SrTaO3 (I4/mcm) by SevenNet-0 (machine-learned potential) -> formation energy -2.89 eV/atom
hexagonal CaCu (P63/mmc) by optPBE-vdW -> formation energy -0.17 eV/atom
hexagonal Zr2PbC (P63/mmc) by BEEF-vdW -> formation energy -0.68 eV/atom
tetragonal TiTa4Mn5 (P4/mmm) by HSE06 -> formation energy 0.37 eV/atom
monoclinic lithium ruthenate (C2/m) by r2SCAN -> formation energy -1.74 eV/atom
hexagonal La6InSn2 (P-62m) by PBEsol -> formation energy -0.54 eV/atom
cubic Cu4P6N12O (I-43m) by MACE-MPA-0 (machine-learned potential) -> formation energy -0.25 eV/atom
triclinic CdBiAsO5 (P-1) by SCAN+rVV10 (remark: doubtful: it includes the strain energy of another functional's geometry) -> formation energy -1.44 eV/atom
tetragonal Ta2CoIrSi2 (P-4m2) by LDA (remark: doubtful: it includes the strain energy of another functional's geometry) -> formation energy -0.70 eV/atom
La2Si2O7 (P21) by SCAN+rVV10 (remark: doubtful: it includes the strain energy of another functional's geometry) -> formation energy -3.43 eV/atom
Fe2Pd6Au (Fmmm), spins ferromagnetic by LDA (remark: doubtful: it includes the strain energy of another functional's geometry) -> formation energy -0.03 eV/atom
tetragonal TaTiSi (P4/nmm) by mBEEF -> formation energy -0.49 eV/atom
hexagonal CaCuAs (P-6m2) by r2SCAN -> formation energy -0.91 eV/atom
monoclinic C2H6Zn (P21/c) by PET-MAD-S 1.6+D3(BJ) (machine-learned potential) -> formation energy -0.05 eV/atom
triclinic CoS2O7 (P-1) by PBEsol -> formation energy -1.25 eV/atom
trigonal InZnVF6 (P312), ferromagnetically ordered by LDA -> formation energy -2.75 eV/atom